formula; symmetry; system; method; remark; result; experiment
WMoS2Se2; -; atomically thin sheet, uniaxial strain of +3.2% parallel to the shortest primitive vector; hybrid DFT (HSE06); -; valence band maximum below the vacuum level 5.9 eV; -
NaAuB2Te4; I422; -; DFT (PBE); -; cell volume per atom 24 Å3/atom; -
lead chromium telluride (PbCrTe3); -; atomically thin sheet; rSCAN; -; WF 5.0 eV; -
Te; Pm-3m; under biaxial strain of +1% in the (001) plane; rSCAN; doubtful; total energy per atom referenced to zero strain 1.937 meV per atom; -
yttrium indium nitride (YIn4N5); R-3m; -; DFT (LDA); doubtful; directional harmonic mean hole mass ⟨1/m_h*⟩⁻¹ 0.422 mₑ; -
lead hafnium zirconium oxide (Pb2HfZrO6); R3m; uniaxial [11-20] strain of +0.5%; DFT (PBEsol); -; "total energy per atom referenced to zero strain 0.176 meV per atom; uniaxial tensile stress (negative in compression) 0.926 GPa"; -
magnesium zinc oxide (MgZnO2); P3m1; -; DFT (r2SCAN); doubtful; directional harmonic mean hole mass ⟨1/m_h*⟩⁻¹ 0.853 mₑ; -
tin silicide (Sn3Si5); P3m1; -; DFT (PBEsol); -; ΔH_f 0.2 eV/atom; -
magnesium cadmium zinc oxide (MgCdZn2O4); P4mm; -; PBE0@PBE; -; computed E_g 2.5 eV; -
TaWCo3Cu intermetallic; R3m; under biaxial strain of -0.5% in the (0001) plane; EAM (force field); -; cell volume per atom 13 Å3/atom; -
Au2CuSn; P3m1; at 8 GPa; MACE-MPA-0 (machine-learned potential); -; cell volume per atom 18 Å3/atom; -
Cd2Zn2S3Se; P3m1; -; SCAN; -; electron band mass 0.15 mₑ; -
iridium platinum silicide (IrPtSi2); P21/m; under biaxial strain of +1.5% in the (010) plane; PET-MAD-S 1.6 (machine-learned potential); -; cell volume per atom 15 Å3/atom; -
MoCrS2Se2; P3m1; under biaxial strain of +2.4% in the (0001) plane; rev-vdW-DF2; -; "lattice constant a 3.259 Å; lattice parameter c 12.33 Å; mass density 5.417 g/cc; average distance from each atom to its closest neighbor 2.417 Å; minimum distance from Mo to its nearest neighbors 2.420 Å; maximum distance from Mo to its first-shell neighbors 2.539 Å"; -
zirconium tin sulfide (ZrSn3S8); C2/m; ε = +1% along [010], all other strain components zero; PBE+D3(BJ); doubtful: the k-points may have missed a band edge, or a crossing of bands; computed E_g 0.2 eV; -
cubic PbTiO3; -; -; DFT (r2SCAN); -; computed direct band gap 1.942 eV; -
MnCo3 intermetallic; Pmmm; -; MACE-MPA-0 (machine-learned potential); -; "Voigt–Reuss–Hill shear modulus 82.34 GPa; Hill-averaged Young's modulus 199.0 GPa; Poisson's ratio ν_H in the Hill approximation 0.208; v_L (polycrystal) 5.096 km/s; transverse wave speed c_T in a polycrystalline solid 3.093 km/s; Debye temperature (elastic) 455.1 K"; -
GaInN2; R-3m; -; PET-OMAD-S+D3(BJ) (machine-learned potential); -; ΔH_f -0.1 eV/atom; -
Ge4SSeTe2; Pm; -; r2SCAN+rVV10; doubtful: it includes the strain energy of another functional's geometry; ΔH_f -0.1 eV/atom; -
Y2Se2Te; I-4m2; -; DFT (PBE); -; electron band mass 0.25 mₑ; -
gamma-TiH; P42/mmc; at 2.5 GPa; DFT (LDA); -; cell volume per atom 9 Å3/atom; -
Fe3Co2Ni intermetallic; Cmmm; uniaxial [010] strain of -0.5%; DFT (PBE); -; computed E_g 0.0 eV; -
tetragonal BiOCl; -; uniaxial [001] strain of -1%; PBE+D3(BJ); -; computed E_g 2.7 eV; BiOCl (P4/nmm): band gap 3.21 eV (undoped)
FeB4; Pnnm; +1.5% biaxial strain in the (010) plane; DFT (PBEsol); -; "maximum distance from B to its first-shell neighbors 2.128 Å; out-of-plane strain normal to (010) -0.556 %"; -
Al4Se3S; P3m1; under biaxial strain of +1.6% in the (0001) plane; PBE+D3(BJ); -; out-of-plane strain normal to (0001) -0.892 %; -
Ti2ZrS6; P-3m1; -; DFT (r2SCAN); -; electron band mass 0.71 mₑ; -
AuMn; Pm-3m; on the lattice of AuZn; DFT (PBEsol); -; "average distance from each atom to its closest neighbor 2.705 Å; avg. NN distance at the Mn site (8 neighbors) 2.705 Å"; -
PrYAl4 intermetallic; F-43m; ε_biax = +2% in the (001) plane, all other strains zero; DFT (PBE); -; "DOS near E_F (about ±0.2 eV) 1.748 states/eV per atom; spin polarization near the Fermi level 61.64 %; highest spin magnetic moment among all atomic sites 2.057 Bohr magnetons; average in-plane stress (tensile positive) 3.309 GPa"; -
Hf3Si3N8; Pm; -; DFT (r2SCAN); -; computed direct band gap 2.581 eV; -
niobium tungsten carbide (Nb4WC5); R-3m; lattice parameters set to Zr4WC5 values; DFT (PBE); -; "average distance from each atom to its closest neighbor 2.301 Å; avg. NN distance at the Nb site (6 neighbors) 2.328 Å"; -
SiGe; I-4m2; under biaxial strain of -2.4% in the (001) plane; DFT (PBE); -; electron band mass 0.27 mₑ; -
RhCoPd2; C2/m; -; DFT (r2SCAN); -; "DOS near E_F (about ±0.2 eV) 0.945 states/eV per atom; average band velocity magnitude at E_F 3.579 10⁵ m/s; spin polarization near the Fermi level -60.83 %; highest spin magnetic moment among all atomic sites 2.268 Bohr magnetons"; -